Simulation summary

thermal ALD of Ru on Ru(0001) from Ru(PhEt)(chd), then O2, then H2, doses: 10 Pa for 2 s then 100 Pa for 10 s then 100 Pa for 10 s, with 5 s purges, PhEt: ethylbenzene, chd: 1,3-cyclohexadiene; a mean-field microkinetic model on RPBE//rev-vdW-DF2 (worse than guessing on published processes) (remark: this model missed its lab check; the model has no sink for the precursor's carbon, so any that stays limits growth; etching; that may be false, as this functional puts deposition too far uphill; etching may be this functional's error); net Ru growth per cycle at 400 °C: -1.1 atoms/nm²